[r2SCAN-D4/SMD//B3LYP-D4 with no outer waters] ligand-exchange equilibrium [Sn(OH)₄(H₂O)₂] + HF ⇌ [SnF(OH)₃(H₂O)₂] + H₂O in water (remark: not checked against measurements, and ωB97M-V/SMD's mean absolute error on binding constants is 8.1 log units): log10 of the equilibrium constant at 25 °C = 8.8
[ωB97M-V/SMD//B3LYP-D4 with no outer waters] aqueous equilibrium [NbO(OH)4(H2O)]⁻ + C2H2O4 ⇌ [NbO(C2O4)(OH)2(H2O)]⁻ + 2 H2O, ligand, in any protonation state: oxalate (remark: not checked against measurements, and ωB97M-V/SMD's mean absolute error on binding constants is 8.1 log units): log10 of the equilibrium constant at 25 °C = 19.2, standard Gibbs energy of reaction at 25 °C = -109.4 kJ/mol
[PBE0-D3(BJ)/SMD//B3LYP-D4 with no outer waters] the aqueous equilibrium [SbF2(OH)4]⁻ + HF ⇌ [SbF3(OH)3]⁻ + H2O (remark: not checked against measurements, and ωB97M-V/SMD's mean absolute error on binding constants is 8.1 log units): log10 of the equilibrium constant at 25 °C = 6.3
[r2SCAN-D4/SMD//B3LYP-D4 with no outer waters] the aqueous equilibrium [Sb(OH)4]⁻ + HF ⇌ [SbF(OH)3]⁻ + H2O (remark: not checked against measurements, and ωB97M-V/SMD's mean absolute error on binding constants is 8.1 log units): log10 of the equilibrium constant at 25 °C = 12.0
[LC-ωPBE-D3(BJ)/SMD//B3LYP-D4 with no outer waters] the aqueous equilibrium [MoO3(OH)]⁻ + C2H5NO2 ⇌ [MoO3(C2H4NO2)(H2O)]⁻, ligand, in any protonation state: glycinate (remark: not checked against measurements, and ωB97M-V/SMD's mean absolute error on binding constants is 8.1 log units): log10 of the equilibrium constant at 25 °C = -1.8
[ωB97M-V/SMD//B3LYP-D4 with no outer waters] ligand-exchange equilibrium [MoO₂(OH)₂(H₂O)] + C₂H₄O₃ ⇌ [MoO₂(C₂H₃O₃)(OH)(H₂O)] + H₂O in water, ligand, in any protonation state: glycolate (remark: not checked against measurements, and ωB97M-V/SMD's mean absolute error on binding constants is 8.1 log units): log10 of the equilibrium constant at 25 °C = 1.6, standard Gibbs energy of reaction at 25 °C = -9.4 kJ/mol
[DLPNO-CCSD(T)/CBS//B3LYP-D4 plus ωB97M-V/SMD solvation with no outer waters] [TiO(H₂O)₅]²⁺(aq) + H₃PO₄(aq) ⇌ [TiO(H₃PO₄)(H₂O)₄]²⁺(aq) + H₂O, ligand, in any protonation state: phosphate (remark: not checked against measurements, and ωB97M-V/SMD's mean absolute error on binding constants is 8.1 log units): log10 of the equilibrium constant at 25 °C = -0.7
[PBE0-D3(BJ)/SMD//B3LYP-D4 with no outer waters] ligand-exchange equilibrium [NbOF(OH)₂(H₂O)₂] + HF ⇌ [NbOF₂(OH)(H₂O)₂] + H₂O in water (remark: not checked against measurements, and ωB97M-V/SMD's mean absolute error on binding constants is 8.1 log units): log10 of the equilibrium constant at 25 °C = 7.9
[ωB97M-V/SMD//B3LYP-D4 with no outer waters and a literature proton hydration energy] the aqueous equilibrium [Ti(OH)4(H2O)2] + HSO4⁻ + H⁺ ⇌ [TiO(SO4)(H2O)4] + H2O, ligand, in any protonation state: sulfate (remark: not checked against measurements, and ωB97M-V/SMD's mean absolute error on binding constants is 8.1 log units): log10 of the equilibrium constant at 25 °C = 6.4, standard Gibbs energy of reaction at 25 °C = -36.5 kJ/mol
[ωB97M-V/SMD//B3LYP-D4 with 12 explicit outer waters] ligand exchange [Hf(OH)₄(H₂O)₂] + C₁₀H₁₆N₂O₈ → [Hf(C₁₀H₁₂N₂O₈)(H₂O)₂] + 4 H₂O in water, ligand, in any protonation state: ethylenediaminetetraacetate (remark: not checked against measurements, and ωB97M-V/SMD's mean absolute error on binding constants is 1.8 log units): log10 of the equilibrium constant at 25 °C = 30.8, standard Gibbs energy of reaction at 25 °C = -175.6 kJ/mol
[ωB97M-V/SMD//B3LYP-D4 with 12 explicit outer waters] the aqueous equilibrium [Hf(O2)(OH)4(H2O)]²⁻ + H2O2 ⇌ [Hf(HO2)(O2)(OH)3(H2O)]²⁻ + H2O, ligand, in any protonation state: peroxide (remark: not checked against measurements, and ωB97M-V/SMD's mean absolute error on binding constants is 1.8 log units): log10 of the equilibrium constant at 25 °C = 2.3, standard Gibbs energy of reaction at 25 °C = -13.2 kJ/mol
[r2SCAN-D4/SMD//B3LYP-D4 with no outer waters] ligand-exchange equilibrium [TiF₂(OH)₂(H₂O)₂] + HF ⇌ [TiF₃(OH)(H₂O)₂] + H₂O in water (remark: not checked against measurements, and ωB97M-V/SMD's mean absolute error on binding constants is 8.1 log units): log10 of the equilibrium constant at 25 °C = 9.1
[PBE0-D3(BJ)/SMD//B3LYP-D4 with no outer waters] exchange equilibrium [SiF₅(OH)]^2- + HF <=> [SiF₆]^2- + H₂O in aqueous medium (remark: not checked against measurements, and ωB97M-V/SMD's mean absolute error on binding constants is 8.1 log units): log10 of the equilibrium constant at 25 °C = 11.2
[ωB97M-V/SMD//B3LYP-D4 with 12 explicit outer waters] exchange equilibrium [Hf(OH)₆]^2- + HF <=> [HfF(OH)₅]^2- + H₂O in aqueous medium (remark: not checked against measurements, and ωB97M-V/SMD's mean absolute error on binding constants is 1.8 log units; a structure keeps a stray imaginary mode): log10 of the equilibrium constant at 25 °C = 10.1, standard Gibbs energy of reaction at 25 °C = -57.4 kJ/mol
[ωB97M-V/SMD//B3LYP-D4 with no outer waters] exchange equilibrium [SiO₂(OH)₂]^2- + C₂H₄O₂ <=> [SiO₂(C₂H₃O₂)(OH)]^2- + H₂O in aqueous medium, ligand, in any protonation state: acetate (remark: not checked against measurements, and ωB97M-V/SMD's mean absolute error on binding constants is 8.1 log units): log10 of the equilibrium constant at 25 °C = 0.1, standard Gibbs energy of reaction at 25 °C = -0.7 kJ/mol
[LC-ωPBE-D3(BJ)/SMD//B3LYP-D4 with no outer waters] ligand exchange [Ti(OH)₄(H₂O)₂] + C₂H₂O₄ → [Ti(C₂O₄)(OH)₂(H₂O)₂] + 2 H₂O in water, ligand, in any protonation state: oxalate (remark: not checked against measurements, and ωB97M-V/SMD's mean absolute error on binding constants is 8.1 log units): log10 of the equilibrium constant at 25 °C = 14.8